crystal & symmetry & case & functional & remark & result \\
\hline
Mo atom dissolved interstitially in amorphous Ta₃N₅ & - & charge 0, mean over cells' lowest sites & DD-PBE0 on r2SCAN geometries & not checked against measurements; a learned potential made the glass; charge or spin leaves the guest in some cells & solution energy (against a free Mo atom) -6.29 eV \\
4H-silicon carbide & P6₃mc, hexagonal & Ru dopant on a Si site, 4H polytype, charge +1, spin 1/2, on the hexagonal site of Si, about C1 symmetry, nucleus: Si with 4 C at 1.88 to 1.91 Å, 3.11 Å from the atom with the most spin & DD-PBE0 on HSE06 geometries & sensitive to the k-mesh & net spin on the atom (in its Voronoi cell) 0.019 electrons \\
α-cristobalite SiO₂(101) with a single-silanol density of 4.9 nm⁻² & - & band of the umbrella of CH3 bonded to C (6 modes per cell) at the reacting site after the step O-H* + Hf(OiPr)4 → O-Hf(OiPr)3* + iPrOH, 1.6 nm² cell & PBEsol & not checked against measurements; another conformer than in r2SCAN+rVV10; the product may have lower forms; rough, from few k-points & infrared intensity (per cell, summed over both in-plane directions) 140 km/mol \\
hydrogen-terminated Ge(001)-2×1 surface & - & reaction GeH3(g) + H* → GeH4(g) (abstraction by a radical) at a surface Ge atom, 2.56 nm² cell & HSE06-D3(BJ)//r2SCAN+rVV10 with a ωB97M-V cluster correction & not checked against measurements & adsorption energy before reaction (negative if bound) -0.24 eV; reaction energy (from the separated reactants to the separated products) -0.57 eV; reaction energy (from the separated reactants to the adsorbed products, before desorption) -0.89 eV; desorption energy of the gaseous product 0.32 eV \\
pristine cobalt (0001) substrate & - & surface Co atom (bonded to 9 Co, and to 2 C of the adsorbate; 0.2 Å above the adsorbate-free surface's top heavy atom; one of 2 alike) beside intact adsorbed RuCp2, coverage 1.19 per nm² & r2SCAN+rVV10 & partly dissociated, with a bond stretched by over 18%; at best metastable, as a reacted form is lower & shortest bond length Co-Co 2.40 Å; longest bond length Co-Co 2.62 Å; shortest bond length Co-C (to the adsorbate) 2.09 Å; longest bond length Co-C (to the adsorbate) 2.25 Å \\
amorphous Ga-Zn oxide (Ga:Zn = 2:1) & - & O atom (of a hydroxyl; neighbours Ga at 1.89 Å (which has 5 O); H at 0.963 Å; 0.96 Å from the defect) at interstitial H (charge -1; as a hydroxyl; nearest metals Ga at 2.4 Å, Zn at 2.7 Å, Ga at 2.8 Å, Ga at 3.0 Å and Ga at 3.0 Å) & HSE06 on r2SCAN geometries & such values missed their lab check; a learned potential made the glass; metals trap two of the electrons & quadrupole coupling C_Q of ¹⁷O -7.56 MHz; field-gradient asymmetry η 0.61 \\
the reaction Ru(chd)(CO)3* → Ru(cyclo[CH2CHCHCHCHCH])(CO)3* + H* on Ru(10-15) precovered with 11.8 H per nm² & - & 1.69 nm² cell, chd: 1,3-cyclohexadiene & harmonic transition-state theory on RPBE//rev-vdW-DF2 & an adsorbed state may be short-lived; may be too fast, as any rise to the separated fragments isn't counted; the reactant is unbound in this method, so this means little & log10 of the forward rate constant in s⁻¹ (200 °C) 5.7; log10 of the forward rate constant in s⁻¹ (300 °C) 7.2; log10 of the forward rate constant in s⁻¹ (400 °C) 8.2 \\
zinc-blende indium phosphide & - & complex formed by a P-on-In antisite and a Si dopant on an In site, charge +2, spin 1/2, about Cs symmetry, nucleus: P with 1 Si at 2.28 Å and 2 In at 2.62 Å, with the most spin & r2SCAN on HSE06 geometries & - & net spin on the atom (in its Voronoi cell) 0.362 electrons \\
rock-salt magnesium oxide & - & Pd dopant on a Mg site, charge +1, spin 1/2, about D4h symmetry & DD-PBE0 on HSE06 geometries & - & net spin on all the Mg atoms 0.01 electrons; net spin on all the O atoms 0.36 electrons; net spin on all the Pd atoms 0.63 electrons \\
hydrogen interstitial defect in amorphous In-Ga-Zn oxide of metal composition In:Ga:Zn = 2:1:2 & - & 161-atom sample no. 5, Fermi level at the conduction band minimum, against ½H2 & DD-PBE0 & a learned potential made the glass; the activation energy is too high, to judge by measurements & lowest formation energy plus long-range migration barrier (charge +1) 0.42 eV \\
oxygen vacancy with an added fluorine atom near the interface of orthorhombic Hf₀.₅Zr₀.₅O₂(100) deposited on amorphous SiO₂ & - & 1.8 Å into the orthorhombic Hf0.5Zr0.5O2 from interface 2 & HSE06 & one site in one model; not checked against measurements & binding energy (positive if bound) relative to a free F atom (charge +1 before and after) 6.75 eV; binding energy (positive if bound) relative to a free F atom (Fermi level at the VBM of orthorhombic Hf0.5Zr0.5O2) 2.96 eV; binding energy (positive if bound) relative to a free F atom (Fermi level at mid-gap of orthorhombic Hf0.5Zr0.5O2) 5.74 eV; binding energy (positive if bound) relative to a free F atom (Fermi level at the CBM of orthorhombic Hf0.5Zr0.5O2) 4.01 eV \\
tungsten & Pm3̄n, cubic & substitutional Be impurity, the lowest of the inequivalent sites & PBEsol on r2SCAN geometries & not checked against measurements & solution energy (against bulk Be) 0.97 eV \\
unsupported ML h-BN & - & one impact of a neutral 5 eV Cl atom, incident along the normal, aimed at a point 0.1 Å from the highest B atom, on a line that passes 0.10 Å from B at the top and 1.38 Å from N at the top, slab at 0 K, at the moment of the greatest force on the projectile & PBEsol on r2SCAN geometries & not checked against measurements; one trajectory, not a mean & potential energy (relative to the slab at rest and the projectile far away) 2.41 eV \\
silicon carbodiimide nitride & Aea2, orthorhombic & W dopant on a Si site & DD-RSH-CAM & - & distance from the W atom to its nearest neighbour, N (charge -1) 2.01 Å; displacement of the W atom from the lattice site (charge -1) 0.43 Å; distance from the W atom to its nearest neighbour, N (charge -3) 1.78 Å; displacement of the W atom from the lattice site (charge -3) 0.87 Å; distance from the W atom to its nearest neighbour, N (charge -4) 1.78 Å; displacement of the W atom from the lattice site (charge -4) 0.93 Å \\
amorphous 10:1:1 indium-gallium-zinc oxide & - & O atom (bonded to 3 In at 2.07 to 2.15 Å), defect-free, quenched sample 5 & r2SCAN & such values missed their lab check; a learned potential made the glass & quadrupole coupling C_Q of ¹⁷O 5.02 MHz; field-gradient asymmetry η 0.16 \\
α-quartz germanium dioxide & P3₁21, trigonal & Ag dopant on a Ge site & DD-RSH-CAM & not converged with the cell's size; less sure for a partly filled d or f shell; a charge may not be stable; the host's gap may be too wide & transition level above valence band (+2/+1) 4.01 eV; transition level below conduction band (+2/+1) 4.37 eV \\
hydroxylated wurtzite ZnO(0001), with 5.6 bridging OH per nm² & - & reaction O-Ga(NMe2)2* + H2O → O-Ga(NMe2)(OH)* + HNMe2 (co-reactant's ligand exchange; following O-H* + Ga(NMe2)3 → O-Ga(NMe2)2* + HNMe2; the grafted Ga is bonded to one O and one OH of the surface), 1.08 nm² cell & transition-state theory on rev-vdW-DF2//r2SCAN+rVV10 & r2SCAN+rVV10 missed its lab check on barriers; a higher saddle may lie on the way; a lower path may exist; the barrier may be largely the molecule's release from another site; the polar slab has an unscreened field & log10 of the rate of crossing the barrier in s⁻¹ (from the gas at 1 Torr, per free site, 300 °C) 2.4; log10 of the rate of crossing the barrier in s⁻¹ (from the gas at 1 Torr, per free site, 400 °C) 2.4; log10 of the rate constant of crossing the barrier in s⁻¹ (from the adsorbed state, 100 °C) -1.1; log10 of the rate constant of crossing the barrier in s⁻¹ (from the adsorbed state, 200 °C) 2.0; log10 of the rate constant of crossing the barrier in s⁻¹ (from the adsorbed state, 300 °C) 4.0; log10 of the rate constant of crossing the barrier in s⁻¹ (from the adsorbed state, 400 °C) 5.4 \\
α-AlF₃(011̄2) with an added AlF₃ monomer & - & ligand transfer F* + AlCl3 → Cl* + AlFCl2, which hands Cl to the added Al atom (originally bonded to 5 F), 1.92 nm² cell & RPBE//r2SCAN+rVV10 & r2SCAN+rVV10 missed its lab check on barriers; a higher saddle may lie on the way; a lower path may exist; a more strongly bound state lies off this path; the barrier may be largely the molecule's release from another site & overall barrier (largest rise from any state to a later one, desorption included) 1.20 eV \\
reaction Al(iPr-amd)(CH3)* → Al(iPr-amd)* + CH3* on Al/Cu-terminated θ-CuAl2(101) & - & iPr-amd: N,N'-diisopropylacetamidinate & harmonic transition-state theory on r2SCAN+rVV10//rev-vdW-DF2 & the same calculation in rev-vdW-DF2 missed its lab check on barriers & log10 of the forward rate constant in s⁻¹ (200 °C) 7.4; log10 of the forward rate constant in s⁻¹ (300 °C) 8.5; log10 of the forward rate constant in s⁻¹ (400 °C) 9.3; log10 of the backward rate constant in s⁻¹ (300 °C, per site at unit coverages) 11.0 \\
trinickel silicide & Pm3̄m, cubic & migration of the W interstitial & r2SCAN & - & Bader charge of W (in the lowest state) 0.80 e; magnetic moment of W (in the lowest state) 0.07 μB; relaxation volume (in the lowest state) 25.6 Å³; shortest W-Ni distance (in the lowest state) 2.50 Å; shortest W-Si distance (in the lowest state) 2.62 Å \\
aqueous-phase scission of the silicon–nitrogen bond in SiF₃-NHBH₂ (a molecular model for SiBN) by the F⁻ ion & - & 3 further explicit waters, etchant at 1 mol/L, associative path & PBE0-D3(BJ)/SMD//B3LYP-D4 & this method missed its lab check; the change with temperature is unreliable; ωB97M-V's Si-N barriers are far below those from measured etch rates & log10 of the Eyring rate per bond in s⁻¹ (80 °C, 1 mol/L of etchant) 2.0 \\
P penetration into Pd(111) & - & 1.7 P atoms/nm², from its most stable site up to 2.15 Å deep to that 2.15 to 4.3 Å deep & RPBE on rescaled rev-vdW-DF2 geometries & not checked against measurements & overall barrier (without zero-point energy) 2.87 eV \\
fluorine interstitial defect in amorphous In-Ga-Zn oxide of metal composition In:Ga:Zn = 4:1:1 & - & at a site where it rests at charge -1 as a fluoride ion, with F bonded to Zn at 2.02 Å, Zn at 2.14 Å, In at 2.26 Å, Fermi level at the conduction band minimum, against ½F2 & r2SCAN & a learned potential made the glass; not checked against measurements; one site in one model; includes a lasting rearrangement of the glass & formation energy (charge -1) -3.16 eV \\
amorphous indium-zinc oxide (2:1 In:Zn) & - & Zn atom (bonded to 5 O; to 4 O without the defect; 3.82 Å from the defect) at interstitial H (charge +1; as a hydroxyl; nearest metals Zn at 2.4 Å, Zn at 2.5 Å, Zn at 2.5 Å, In at 2.8 Å and Zn at 2.9 Å) & r2SCAN & not checked against measurements; a learned potential made the glass; without the cell's charged background, about 0.2 eV higher per unit of positive charge; with the core hole its sign may differ & initial-state Zn 1s binding-energy shift (relative to its element's mean in the defect-free film) -0.04 eV; initial-state Zn 1s binding-energy shift (relative to the same atom without the defect) -0.01 eV \\
zinc-blende gallium arsenide & - & Hf dopant on a Ga site, charge 0, spin 1/2, about D2 symmetry, nucleus: Ga with 4 As at 2.44 to 2.46 Å, 4.07 Å from the atom with the most spin, mean of 4 alike & HSE06 & the isotropic part lacks core polarization & isotropic ⁶⁹Ga hyperfine coupling a 203 MHz; axial ⁶⁹Ga hyperfine coupling b (A∥ = a + 2b) 3.89 MHz \\
a single Ir adatom on Pt(111) under 3% of biaxial tension & - & - & transition-state theory on r2SCAN+rVV10 with PBEsol's prefactor & not checked against measurements; functionals disagree on its spin; the slab's magnetism may be an artefact; the prefactor is assumed, and may be tenfold off & rate per path of exchange with a surface atom (25 °C) 1.4 s⁻¹; rate per path of exchange with a surface atom (100 °C) 430 s⁻¹; rate per path of exchange with a surface atom (250 °C) 300000 s⁻¹; rate per path of exchange with a surface atom (400 °C) 1.1e+07 s⁻¹ \\
silicon & P6₃/mmc, hexagonal & cleavage fracture on (0001) planes, hexagonal-diamond structure, cut between atomic planes 2.37 Å apart & r2SCAN & - & density of broken bonds 7.9 per nm²; longitudinal elastic stiffness along the plane's normal 228 GPa \\
conversion of adsorbed Ir(CH₂CHCH₂)₃ and adsorbed oxygen into adsorbed Ir(CH₂CHCH₂)₂(CH₂CHCH) and adsorbed OH on Ir(100) & - & - & RPBE//rev-vdW-DF2 & a lower path, on which other bonds change too, may exist & activation barrier from the separately adsorbed reactants 0.49 eV \\
oxygen-doped 4H-SiC (P6_3mc) containing 1.3×10²¹ cm⁻³ of substitutional O_C (2.78% of that sublattice) & - & periodic array of neutral dopants, site beside 4 Si (quasi-cubic), at the undoped r2SCAN lattice, third-lowest competing form, site symmetry 3m & r2SCAN & not checked against measurements & energy relative to the preferred form with site symmetry m 0.28 eV; mean nearest-neighbor distance of O 2.001 Å; shortest nearest-neighbor distance of O 1.908 Å; longest nearest-neighbor distance of O 2.032 Å; displacement of O from the lattice site 0.07 Å \\
non-crystalline GeS₂ & - & one NH3 molecule, at one cell's bottleneck, centred 2.59 Å from the nearest atom of the undisturbed glass, closest contact H to S 2.41 Å, at the transition state & r2SCAN+rVV10 & a learned potential made the glass; one of the path's saddles is unconfirmed, so the barrier may be too low; a lower path may be missing & harmonic wavenumber of the guest with the glass held still (7th highest mode) 370 cm-1; harmonic wavenumber of the guest with the glass held still (8th highest mode) 320 cm-1; harmonic wavenumber of the guest with the glass held still (9th highest mode) 210 cm-1; harmonic wavenumber of the guest with the glass held still (10th highest mode) 180 cm-1; harmonic wavenumber of the guest with the glass held still (11th highest mode) 130 cm-1 \\
monoclinic ZrO2 & P21/c & F on O's site next to Ge on Zr's site, charge 0, spin 1/2, on the O site with 3 Zr at a mean 2.09 Å, about C1 symmetry, nucleus: O with 1 Ge at 1.92 Å and 2 Zr at 2.09 to 2.11 Å, 1.92 Å from the atom with the most spin & DD-PBE0 on HSE06 geometries & this charge is never the stable one & isotropic ¹⁷O hyperfine coupling a -36.2 MHz; axial ¹⁷O hyperfine coupling b (A∥ = a + 2b) -13.2 MHz; quadrupole coupling eQVzz/h of ¹⁷O -3.06 MHz; net spin on the atom (in its Voronoi cell) 0.081 electrons \\
ALD surface step MoOCl₄* + B* → MoOCl₃* + BCl* on Mo(321) with 16.2 nm⁻² of preadsorbed B & - & 1.11 nm² cell & rev-vdW-DF2 & the surface itself rearranges; the search may have missed a lower arrangement of the layer & Mo-Cl distance in the transition state (breaking bond) 2.72 Å; Cl-B distance in the transition state (forming bond) 2.20 Å; magnitude of the transition state's imaginary frequency (rigid slab) 125 cm-1; net Bader charge on the adsorbate in the transition state -1.65 e; zero-point correction to the forward barrier -0.03 eV \\